LaInS3 (P3m1) / DFT (PBEsol) / calculated smallest direct gap 1.347 eV
B2NAs (Cmm2, no. 35) / optB88-vdW / calculated smallest direct gap 0.799 eV
Al3InSb4 (P-4m2, no. 115), same cell size and shape as GaAl3Sb4 / DFT-LDA / calculated smallest direct gap 0.986 eV
AlGa2As3 (P-4m2, no. 115), (110) in-plane biaxial strain of +1.5% / r2SCAN0 / calculated smallest direct gap 2.391 eV
CuAu-ordered GaAlN2 (P-4m2) / HSE06@PBE / calculated smallest direct gap 4.168 eV
alpha-manganese(II) telluride (P6_3/mmc, no. 194) / r2SCAN meta-GGA / calculated smallest direct gap 1.200 eV; vs measured: smallest direct gap 1.3 eV (NiAs type, approximate)
wurtzite magnesium telluride, at a pressure of 1 GPa / PBE+D3(BJ)+SOC / calculated smallest direct gap 2.528 eV; vs measured: MgTe (β, wurtzite, P63mc) at ambient pressure: band gap 3.49 eV (direct)
AgSrLaTeO6 (F-43m) / mBJ / calculated smallest direct gap 0.175 eV
Ti2PbBaO6 (Pmm2, no. 25) / HSEsol / calculated smallest direct gap 3.952 eV
3R-molybdenum(IV) sulfide (R3m, no. 160), +1.2% uniaxial deformation along [11-20] / HSE06@PBE / calculated smallest direct gap 2.212 eV
TiSiO4 (titanium orthosilicate) (F-43m, no. 216) / DFT (PBEsol) / calculated smallest direct gap 4.326 eV
TiZrHf2O8 (Cm, no. 8) / DFT (PBEsol) / calculated smallest direct gap 3.103 eV